Relaxed structures from a DFT study of Pt on B's site in Al7BN8 (Cm)

They can include metastable forms and reference structures, such as a clean host or a free molecule. Learned potentials proposed many of the starting structures, and made any amorphous part.

A periodic cell (Al42B5N48Pt, charge -1, net moment 2 μB), relaxed in DD-RSH-CAM with forces of up to 0.10 eV/Å left:
96
Lattice="9.7657 0 0.0055 4.8829 -9.1373 0.0027 -0.0177 0 -10.5579" pbc="T T T"
Al 9.886 -9.136 -10.545
Al 4.998 -6.078 -10.543
N 12.892 -6.085 -10.54
N 8.01 -3.051 -10.545
Al 9.88 -3.061 -10.547
N 3.116 -0.002 -10.527
Al 7.368 -7.582 -9.697
N 10.402 -7.589 -9.685
Al 12.257 -7.583 -9.673
Al 2.479 -1.573 -9.734
Al 7.379 -1.55 -9.683
N 5.531 -1.544 -9.699
N 5.479 -7.622 -9.639
Al 2.481 -4.607 -9.642
N 10.36 -4.598 -9.628
N 5.472 -4.534 -9.63
Al 7.358 -4.522 -9.637
N 10.358 -1.515 -9.645
N 3.209 -1.925 -8.098
N 8.07 -7.291 -8.021
Al 4.871 -7.578 -7.868
Al 9.893 -7.559 -7.899
Al 4.924 -4.58 -7.852
Al 9.81 -4.561 -7.85
Al 5.02 -1.599 -7.918
Al 9.751 -1.565 -7.873
N 12.725 -7.483 -7.814
N 3.014 -4.801 -7.788
N 7.899 -4.357 -7.788
N 7.843 -1.663 -7.82
Pt 2.594 -0.053 -7.091
N 5.527 -6.09 -7.001
N 10.602 -6.071 -6.997
B 12.208 -6.101 -7.018
Al 7.368 -5.991 -6.984
Al 2.486 -3.167 -7.003
N 5.726 -3.075 -7
B 7.325 -3.044 -7.019
N 10.412 -3.05 -7.002
N 0.415 -0.005 -7.031
N 5.463 -0.011 -7.007
Al 7.368 -0.005 -6.978
N 12.755 -6.098 -5.393
N 7.875 -3.031 -5.396
Al 4.879 -6.094 -5.283
Al 9.887 -6.084 -5.257
N 3.122 -3.046 -5.266
Al 5.005 -3.045 -5.263
Al 9.765 -3.035 -5.281
Al 4.934 -9.131 -5.239
Al 9.801 -9.131 -5.203
N 12.82 -9.134 -5.218
N 8.005 -6.074 -5.249
N 7.978 -9.113 -4.955
N 5.497 -4.592 -4.365
Al 7.378 -4.578 -4.372
Al 2.496 -4.547 -4.38
N 10.381 -4.536 -4.363
N 5.475 -7.586 -4.347
N 10.402 -7.599 -4.336
Al 12.259 -7.627 -4.346
Al 7.364 -7.536 -4.292
Al 2.486 -1.576 -4.303
N 5.515 -1.529 -4.34
Al 7.374 -1.503 -4.348
N 10.363 -1.538 -4.349
Al 4.955 -7.621 -2.569
Al 9.838 -7.583 -2.573
Al 4.959 -4.559 -2.59
Al 9.841 -4.573 -2.589
Al 4.956 -1.546 -2.576
Al 9.842 -1.51 -2.569
N 12.807 -7.744 -2.501
N 7.917 -7.429 -2.465
N 7.926 -4.671 -2.538
N 3.043 -4.46 -2.55
N 3.036 -1.692 -2.479
N 7.927 -1.387 -2.505
N 5.559 -9.133 -1.718
Al 7.396 -9.13 -1.706
N 10.588 -9.133 -1.747
B 12.233 -9.133 -1.721
N 5.707 -6.081 -1.738
B 7.355 -6.077 -1.708
N 10.435 -6.074 -1.716
Al 12.271 -6.086 -1.702
B 2.473 -3.063 -1.724
N 5.551 -3.056 -1.721
N 10.589 -3.051 -1.742
Al 7.388 -3.044 -1.705
N 7.861 -6.045 -0.168
N 2.976 -3.096 -0.203
N 12.777 -9.133 -0.134
Al 4.906 -9.133 0.003
Al 9.761 -6.087 -0.006
Al 4.876 -3.046 -0.01

A periodic cell (Al42B5N48Pt, net moment 3 μB), relaxed in DD-RSH-CAM:
96
Lattice="9.7657 0 0.0055 4.8829 -9.1373 0.0027 -0.0177 0 -10.5579" pbc="T T T"
Al 0 0 -10.554
Al 5.002 -6.08 -10.541
N 12.898 -6.089 -10.537
Al 9.885 -3.058 -10.538
N 8.015 -3.048 -10.54
N 3.119 0 -10.521
Al 5.005 0 -10.544
Al 7.365 -7.584 -9.719
N 10.401 -7.589 -9.679
Al 12.257 -7.585 -9.676
Al 2.482 -1.554 -9.722
Al 7.374 -1.553 -9.679
N 5.518 -1.549 -9.682
N 5.482 -7.628 -9.632
Al 2.482 -4.618 -9.644
N 10.365 -4.598 -9.624
N 5.482 -4.54 -9.626
Al 7.365 -4.52 -9.641
N 10.365 -1.51 -9.63
N 8.065 -7.371 -8.004
N 3.182 -1.766 -8.007
Al 4.852 -7.564 -7.876
Al 9.926 -7.562 -7.894
Al 4.94 -4.588 -7.851
Al 5.043 -1.577 -7.897
Al 9.735 -1.574 -7.874
N 12.723 -7.476 -7.809
N 3.026 -4.766 -7.792
Al 9.823 -4.551 -7.849
N 7.909 -4.373 -7.788
N 7.839 -1.661 -7.812
N 5.536 -6.101 -6.997
N 10.601 -6.061 -6.993
B 12.208 -6.085 -7.003
Al 7.374 -5.991 -6.983
Al 2.491 -3.147 -6.986
N 5.719 -3.077 -6.996
B 7.325 -3.051 -7.005
N 10.419 -3.037 -6.995
N 0.416 0 -7.014
Pt 2.53 0 -7.038
N 5.474 -0.001 -6.992
Al 7.368 0 -6.97
N 12.755 -6.096 -5.395
N 7.872 -3.041 -5.398
Al 4.881 -6.098 -5.276
N 8.005 -6.093 -5.252
Al 5.007 -3.052 -5.252
N 3.123 -3.045 -5.255
Al 9.764 -3.04 -5.274
Al 9.889 -6.086 -5.249
Al 0.029 -0.001 -5.209
Al 4.945 -0.001 -5.198
N 7.932 0 -5.215
N 3.094 -0.001 -4.995
N 5.499 -4.6 -4.36
Al 7.38 -4.589 -4.367
Al 2.497 -4.549 -4.369
N 10.382 -4.538 -4.358
N 5.482 -7.595 -4.343
N 10.397 -7.604 -4.329
Al 12.256 -7.626 -4.338
Al 7.366 -7.539 -4.273
Al 2.484 -1.599 -4.276
N 5.515 -1.534 -4.332
Al 7.373 -1.512 -4.34
N 10.365 -1.543 -4.341
Al 4.958 -7.624 -2.56
Al 9.846 -7.589 -2.561
Al 4.964 -4.562 -2.584
Al 9.846 -4.576 -2.581
Al 4.964 -1.549 -2.564
Al 9.841 -1.514 -2.557
N 12.81 -7.745 -2.5
N 7.926 -7.447 -2.463
N 7.929 -4.684 -2.532
N 3.046 -4.454 -2.534
N 3.043 -1.69 -2.466
N 7.929 -1.393 -2.503
N 5.713 -6.085 -1.733
B 7.356 -6.072 -1.708
N 10.439 -6.077 -1.711
Al 12.275 -6.088 -1.699
B 2.473 -3.067 -1.711
N 5.557 -3.06 -1.714
N 10.596 -3.052 -1.73
Al 7.392 -3.05 -1.702
N 0.677 0 -1.712
Al 2.514 0 -1.7
N 5.711 0 -1.742
B 7.351 0 -1.719
N 7.867 -6.048 -0.161
N 2.985 -3.091 -0.164
N 7.889 0 -0.131
Al 9.768 -6.085 -0.004
Al 4.886 -3.053 -0.007

A periodic cell (Al42B5N48Pt, charge -3), relaxed in r2SCAN with forces of up to 0.17 eV/Å left:
96
Lattice="9.7657 0 0.0055 4.8829 -9.1373 0.0027 -0.0177 0 -10.5579" pbc="T T T"
Al 4.992 -6.053 -10.552
Al 9.72 -6.137 -10.517
N 12.891 -6.062 -10.531
N 8.014 -3.074 -10.527
Al 9.885 -3.08 -10.527
Al 4.844 -3.026 -10.535
Al 5.021 0 -10.546
N 5.426 -7.605 -9.693
N 10.486 -7.622 -9.695
Al 12.326 -7.589 -9.657
Al 7.39 -1.564 -9.663
Al 2.491 -1.505 -9.657
N 5.547 -1.534 -9.684
Al 7.335 -7.646 -9.637
Al 2.473 -4.593 -9.616
Al 7.367 -4.562 -9.612
N 10.347 -4.624 -9.607
N 5.478 -4.523 -9.625
N 10.359 -1.524 -9.645
N 8.29 -7.018 -8.194
N 3.248 -1.944 -8.085
Al 4.983 -7.598 -7.853
Al 9.979 -7.587 -7.893
Al 9.771 -1.607 -7.869
Al 5 -1.546 -7.888
N 12.787 -7.474 -7.802
N 3.018 -4.793 -7.774
Al 9.789 -4.62 -7.825
Al 4.913 -4.535 -7.848
N 7.884 -4.348 -7.755
N 7.865 -1.683 -7.821
Pt 7.253 -8.692 -7.304
Al 7.356 -6.051 -6.977
N 10.657 -6.086 -6.97
B 12.241 -6.105 -7.017
N 5.505 -6.03 -6.993
Al 2.498 -3.139 -6.992
N 10.419 -3.09 -6.993
N 5.733 -3.047 -6.991
B 7.328 -3.046 -7.038
N 0.312 -0.075 -6.99
N 5.567 -0.01 -6.981
Al 7.466 -0.009 -6.958
N 7.896 -3.033 -5.362
Al 4.894 -6.091 -5.275
Al 9.906 -6.1 -5.253
N 12.783 -6.106 -5.349
Al 9.778 -3.05 -5.272
Al 5.015 -3.043 -5.262
N 8.028 -6.07 -5.239
N 3.133 -3.064 -5.247
Al 0.077 -0.014 -5.209
Al 4.909 -0.003 -5.225
N 7.963 -0.007 -5.17
N 3.141 -0.016 -4.852
Al 2.504 -4.561 -4.367
N 5.507 -4.588 -4.351
Al 7.388 -4.578 -4.367
N 5.486 -7.587 -4.339
Al 7.381 -7.566 -4.325
N 10.418 -7.605 -4.326
Al 12.269 -7.633 -4.328
N 10.391 -4.55 -4.343
Al 2.502 -1.588 -4.297
N 10.378 -1.566 -4.328
N 5.533 -1.541 -4.332
Al 7.382 -1.516 -4.33
Al 4.968 -7.62 -2.562
Al 9.824 -7.596 -2.576
Al 4.958 -4.554 -2.581
Al 9.839 -4.588 -2.569
Al 4.947 -1.548 -2.579
Al 9.851 -1.53 -2.557
N 12.819 -7.746 -2.483
N 7.91 -7.417 -2.475
N 7.931 -4.66 -2.538
N 3.047 -4.48 -2.536
N 3.033 -1.732 -2.462
N 7.939 -1.403 -2.487
N 5.712 -0.004 -1.753
N 5.696 -6.073 -1.745
B 7.36 -6.088 -1.696
N 10.422 -6.093 -1.691
Al 12.262 -6.094 -1.684
B 2.479 -3.059 -1.692
N 5.545 -3.051 -1.699
Al 7.386 -3.054 -1.687
N 10.582 -3.067 -1.724
N 0.688 -0.008 -1.73
Al 2.531 0 -1.739
B 7.362 -0.008 -1.709
N 7.837 -6.071 -0.186
N 2.963 -3.08 -0.171
N 7.915 -0.018 -0.134
N 8.044 -9.136 -0.008
Al 0.035 -0.008 -0.006

A periodic cell (Al42B5N48Pt, charge -2, atomic moments summing to 0.8 μB), relaxed in r2SCAN with forces of up to 0.10 eV/Å left:
96
Lattice="9.7657 0 0.0055 4.8829 -9.1373 0.0027 -0.0177 0 -10.5579" pbc="T T T"
Al 5.001 -6.069 -10.535
Al 9.734 -6.104 -10.542
N 12.894 -6.076 -10.525
N 8.012 -3.061 -10.53
Al 9.885 -3.066 -10.535
Al 4.849 -3.029 -10.545
Al 5.015 0.001 -10.549
N 5.47 -7.618 -9.65
Al 7.367 -7.641 -9.665
N 10.422 -7.599 -9.674
Al 12.274 -7.584 -9.657
Al 7.398 -1.552 -9.662
Al 2.483 -1.495 -9.67
N 5.547 -1.536 -9.68
Al 2.485 -4.591 -9.623
N 10.362 -4.607 -9.616
N 5.476 -4.526 -9.619
Al 7.365 -4.542 -9.62
N 10.352 -1.518 -9.649
N 3.246 -1.994 -8.079
N 8.104 -7.191 -8.049
Al 4.896 -7.572 -7.869
Al 9.897 -7.569 -7.885
Al 5.03 -1.575 -7.891
Al 9.788 -1.554 -7.863
N 12.748 -7.483 -7.805
N 3.021 -4.805 -7.771
Al 4.925 -4.565 -7.841
Al 9.811 -4.57 -7.839
N 7.907 -4.342 -7.772
N 7.87 -1.657 -7.807
Pt 2.59 -0.043 -7.412
N 5.304 -9.126 -7.022
N 5.532 -6.078 -6.99
N 10.612 -6.073 -6.986
B 12.219 -6.106 -7.013
Al 7.371 -5.971 -6.966
Al 2.49 -3.172 -6.967
N 5.738 -3.065 -6.985
N 10.418 -3.055 -6.989
B 7.339 -3.036 -7.01
N 5.508 -0.002 -6.982
Al 7.404 -0.002 -6.963
N 12.771 -6.105 -5.371
N 7.891 -3.035 -5.375
Al 4.89 -6.095 -5.27
Al 5.016 -3.044 -5.25
Al 9.775 -3.041 -5.267
Al 4.984 -9.134 -5.23
N 8.015 -6.072 -5.237
Al 9.897 -6.093 -5.249
N 3.136 -3.066 -5.24
Al 4.892 0 -5.202
N 7.979 0 -5.206
N 8.002 -9.135 -4.851
Al 2.508 -4.562 -4.357
N 5.511 -4.593 -4.352
Al 7.39 -4.577 -4.353
N 10.393 -4.543 -4.35
N 5.491 -7.581 -4.338
Al 7.382 -7.552 -4.291
N 10.421 -7.603 -4.332
Al 12.275 -7.634 -4.336
Al 2.5 -1.583 -4.299
N 10.375 -1.552 -4.337
N 5.54 -1.533 -4.335
Al 7.393 -1.504 -4.34
Al 4.967 -7.617 -2.563
Al 9.834 -7.59 -2.576
Al 4.963 -4.557 -2.578
Al 9.844 -4.578 -2.576
Al 4.95 -1.545 -2.579
Al 9.852 -1.518 -2.561
N 12.82 -7.744 -2.491
N 7.92 -7.409 -2.461
N 7.934 -4.66 -2.527
N 3.054 -4.48 -2.531
N 3.035 -1.728 -2.469
N 7.94 -1.394 -2.495
Al 2.53 0 -1.751
N 5.568 -9.135 -1.72
N 10.597 -9.135 -1.749
N 5.702 -6.076 -1.73
B 7.361 -6.084 -1.692
N 10.432 -6.084 -1.7
Al 12.272 -6.094 -1.688
B 2.48 -3.055 -1.697
N 5.549 -3.05 -1.703
N 10.585 -3.058 -1.729
Al 7.389 -3.043 -1.691
B 7.357 0 -1.72
N 7.853 -6.061 -0.157
N 2.97 -3.076 -0.169
N 12.784 -9.136 -0.125
N 8.048 -9.136 -0.031
Al 0.027 0 0.001
